r2SCAN meta-GGA gives a (0001) slab of Ti$_{13}$Sn$_{8}$N$_{7}$ (R$\bar{3}$m) an E$_{surf}$ of 0.32 J m-2.
r2SCAN meta-GGA predicts that a (201) slab of ZrPd$_{6}$Zn (P4/mmm) has an E$_{surf}$ of 1.61 J m-2.
r2SCAN meta-GGA gives a (0001) slab of Ru$_{3}$Ge (P6$_{3}$/mmc) (remark: perhaps lowered by a distortion) an E$_{surf}$ of 1.72 J m-2.
r2SCAN meta-GGA predicts that a (10$\bar{1}$4) slab of HfTaN$_{3}$ (R$\bar{3}$) has an E$_{surf}$ of 1.82 J m-2.
r2SCAN meta-GGA gives the (10-11) surface of ThAl2 (P6/mmm) an E$_{surf}$ of 1.34 J m-2.
r2SCAN meta-GGA gives a (20$\bar{2}$1) slab of FeRuP (P$\bar{6}$2m) an E$_{surf}$ of 1.78 J m-2.
r2SCAN meta-GGA predicts that a (10$\bar{1}$4) slab of Ba$_{3}$SrRu$_{2}$O$_{9}$ (P6$_{3}$/mmc) has an E$_{surf}$ of 0.91 J m-2.
r2SCAN meta-GGA gives a (111) slab of Ba$_{3}$ZnO$_{4}$ (Cmm2) (remark: perhaps lowered by a distortion) an E$_{surf}$ of 0.60 J m-2.
r2SCAN meta-GGA predicts that a (01$\bar{1}$1) slab of Li$_{6}$Zn$_{2}$P (P$\bar{3}$m1) (remark: perhaps lowered by a distortion) has an E$_{surf}$ of 0.63 J m-2.
r2SCAN meta-GGA gives a (10$\bar{1}$0) slab of Lu$_{3}$CuSiSe$_{7}$ (P6$_{3}$) (alternate slab termination) an E$_{surf}$ of 0.54 J m-2.
r2SCAN meta-GGA gives a (01$\bar{1}$3) slab of ordered Ge$_{0.5}$Si$_{0.5}$ (P$\bar{3}$m1) (remark: may be polar) an E$_{surf}$ of 1.35 J m-2.
r2SCAN meta-GGA gives a (010) slab of orthorhombic calcium titanium trioxide (Pnma) an E$_{surf}$ of 1.15 J m-2.